Calculated properties

r²SCAN predicts that RhSbAs (P21/c) has a ρ_calc of 8.40 g cm⁻³, an energy relative to competing phases of -24 meV per atom and a crystal binding energy relative to isolated atoms of 4.18 eV per atom. Experiment gives it a density of 8.55 g/cm³ (arsenopyrite, 298 K).

r²SCAN gives Cs2ZrI6 (Fm-3m) a ρ_calc of 4.49 g cm⁻³, an energy relative to competing phases of -83 meV per atom and a crystal binding energy relative to isolated atoms of 3.10 eV per atom.

r2SCAN+rVV10 gives InSb2Se4Br (C2/m) a ρ_calc of 5.65 g cm⁻³, an energy relative to competing phases of -8 meV per atom and a crystal binding energy relative to isolated atoms of 3.07 eV per atom.

r²SCAN predicts that CaCd2P2 (P-3m1) has a ρ_calc of 4.84 g cm⁻³. Experimentally, it has a density of 4.87 g/cm³ (CaAl2Si2 type, X-ray density, X-ray diffraction).

r²SCAN gives GeSiO4 (Cmcm) a ρ_calc of 4.53 g cm⁻³ and a crystal binding energy relative to isolated atoms of 5.57 eV per atom.

r²SCAN gives KNaO (F-43m) a ρ_calc of 2.39 g cm⁻³ and a crystal binding energy relative to isolated atoms of 2.76 eV per atom.

r²SCAN predicts that MgB4 (C2/m) has a ρ_calc of 2.52 g cm⁻³, an energy relative to competing phases of 15 meV per atom, a crystal binding energy relative to isolated atoms of 5.45 eV per atom and a DOS(EF) of 0.02 per eV per atom. In experiments on MgB4 (Pnma), the density is 2.495 g/cm³ (pycnometry).

r²SCAN gives YTaN2 (P63/mmc) a ρ_calc of 10.26 g cm⁻³, an energy relative to competing phases of 24 meV per atom, a crystal binding energy relative to isolated atoms of 7.05 eV per atom and a DOS(EF) of 0.02 per eV per atom.

r²SCAN gives Ti3PtBe3Si2 (P-62m) a ρ_calc of 6.01 g cm⁻³, an energy relative to competing phases of 31 meV per atom, a crystal binding energy relative to isolated atoms of 5.18 eV per atom and a DOS(EF) of 0.49 per eV per atom.

r2SCAN+rVV10 predicts that NaI3Br3 (Cm) has a ρ_calc of 4.29 g cm⁻³, an energy relative to competing phases of 28 meV per atom and a crystal binding energy relative to isolated atoms of 1.95 eV per atom.

r2SCAN+rVV10 gives Na2AlBS4 (I-4) a ρ_calc of 2.29 g cm⁻³ and a crystal binding energy relative to isolated atoms of 4.19 eV per atom.

r²SCAN predicts that Ba6AlSi5 (Amm2) has a ρ_calc of 4.19 g cm⁻³, an energy relative to competing phases of 14 meV per atom, a crystal binding energy relative to isolated atoms of 3.75 eV per atom and a DOS(EF) of 0.39 per eV per atom.